Calculated properties

When a neutral Ga interstitial in InGaNSb [R3m] (28-atom cell) is calculated with PBEsol, the D(E) averaged from about 0.4 eV below to about 0.4 eV above E_F is 0.284 states/eV per atom. When a 2D form of ordered InTe0.5Se0.5 is calculated with PBEsol (remark: doubtful), the E_vac − E_VBM is 5.62 eV. When zirconium trichloride (ZrCl3) [P6_3/mcm] is calculated with r2SCAN (remark: doubtful), the D(E) averaged from about 0.4 eV below to about 0.4 eV above E_F is 0.498 states/eV per atom. We ran rVV10+SOC on a 2D form of TiPtSe2Te2 [P3m1] (2 layers) and found that its D(E) averaged from about 0.2 eV below to about 0.2 eV above E_F is 0.407 states/eV per atom. When Al5In3N4P4 [Cm] is calculated with PBE, the ΔH_f is -0.43 eV/atom. When zirconium silicate (ZrSiO4) [Cmmm] is calculated with rigid-ion Morse (force field), the bulk modulus is 286 GPa. Experimentally, ZrSiO4 (zircon, I41/amd) has a bulk modulus of 227 GPa (single crystal, linear P-V fit, static compression XRD). When RbTlO(100) surface [P4/nmm] (5.1 Å film) is calculated with HSE06@PBE, the calculated bandgap is 1.96 eV. When GaAlNAs [P3m1] is calculated with PBEsol, the mean atomic volume is 16.1 Å^3/atom. We ran vdW-DF-cx on Mg2Zn2SnSiO8 [Imm2] and found that its electron effective mass is 0.27 m_0. We ran LDA on a 2D form of aluminum monoselenide (AlSe) [C2/m] (2 layers) and found that its cleaving energy is 0.17 J m⁻². We ran PBE on Sn4S6TeSe [R3m] and found that its ΔH_f is -0.28 eV/atom. When the (010) surface of Ta2AsP [Imm2] (10.1 Å film) is calculated with optB88-vdW, the work function is 4.88 eV.